Calculated properties

Co2Pd2Ni3 (Imm2, no. 44); hybrid DFT (HSE06); net magnetization: 1.07 μB/atom
BaMn2F6 (P-31m), spins up-up-down; PBEsol+U; net magnetization: 0.37 μB/atom
CrSn2O6 (P42/mnm), -2.4% uniaxial strain along [110]; hybrid DFT (HSE06); net magnetization: 0.22 μB/atom
NpIr2Si2 (P4/nmm, no. 129), +1.5% [001] uniaxial strain; hybrid DFT (HSE06) (remark: not the ground state); net magnetization: 0.79 μB/atom
VPd3 (P63/mmc), +1.5% biaxial strain in the (0001) plane; DFT-PBEsol; net magnetization: 0.27 μB/atom
Fe5Ni6Sn (C2/m, no. 12); DFT-PBEsol; net magnetization: 1.29 μB/atom
V2CrC6 (P6/mmm), on the lattice of V2CrB6; TM; net magnetization: 0.32 μB/atom
RbCoGaF6 (P312); WC; net magnetization: 0.33 μB/atom